DFT results

With r2SCAN+rVV10, we obtain for an isolated slab with 3 metal-atom layers built from bulk antipolar Pbca HfO2 in the (201) orientation (indexed on a 10.0 × 5.2 × 5.0 Å cell, bare) (remark: this method missed its lab check; the film left that phase as it relaxed, and what it became depends on the search) an expansion (+) or contraction (−) of the 1–2 cation layer spacing relative to bulk (numbering starts at the outermost layer, both faces averaged) of -8.2 %.